Calculated properties

1. BH2OH/Mo(110) adsorption system: RPBE//rev-vdW-DF2 (remark: the same calculation in rev-vdW-DF2 missed its lab check) adsorption energy (negative values indicate binding) -1.47 eV, ΔE_form with BH3, H2O and H2 gases as the energy reference -2.78 eV
2. pristine monoclinic ZrO2(-111), etch step *ZrF2 + *O + HF(g) → *ZrF2-F + *O-H (HF splitting its H-F bond; once the site has reacted with 2 HF), 1.33 nm² slab cell: r2SCAN+rVV10 (remark: not checked against measurements) adsorption energy before reaction (negative if bound) -1.00 eV
3. pristine Cu(111), RuO4 adsorbed on a full inhibitor layer of diethyl sulfide (bound by Et2S → C4H9S* + ½ H2; 2.7 per nm²), in-plane cell area 1.48 nm²: optB88-vdW//r2SCAN+rVV10 (remark: not checked against measurements; the inhibitors move aside, over an unknown barrier) molecular E_ads, negative for exothermic adsorption -2.75 eV
4. hfac ligand transfer from BH2OC(CF3)(CHC(CF3)(O))* to the Rh(211) surface to give BH2*, hfac: hexafluoroacetylacetonate: harmonic transition-state theory on rev-vdW-DF2 (remark: this method missed its lab check on barriers) base-10 logarithm of the forward reaction rate constant in s⁻¹ at 200 °C -0.5, base-10 logarithm of the forward reaction rate constant in s⁻¹ at 300 °C 1.9, base-10 logarithm of the forward reaction rate constant in s⁻¹ at 400 °C 3.6, log10 of the reverse rate constant in s⁻¹ at 300 °C, per site at unit coverages 2.1, log10 of the reactive sticking coefficient at 300 °C 0.0